DFT results

crystal, case, theory, aluminum-27 nuclear quadrupole coupling eQV_zz/h [MHz], Voronoi spin population of the atom [electrons], spin-up minus spin-down s occupation in the atom's PAW sphere [electrons], local p-channel spin population (PAW-sphere projection) [electrons]
aluminum nitride (AlN), "Cr atom occupying an Al lattice site, charge -2, spin 5/2, about C3v symmetry, nucleus: Al with 4 N at 1.88 to 1.89 Å, 5.1 Å from the atom with the most spin", DFT-HSE06, -0.61, 0.004, 0.001, 0.002